[DFT (PBEsol)] Ba7CaO8 (P-6m2): orientationally averaged electronic relative permittivity ε_r,∞ = 4.642, direction-averaged n(0) = 2.155, extraordinary minus ordinary refractive index = 0.052
[DFT (PBEsol)] KMgZnBO3Cl2 (R3): orientationally averaged electronic relative permittivity ε_r,∞ = 2.386, direction-averaged n(0) = 1.545, extraordinary minus ordinary refractive index = -0.018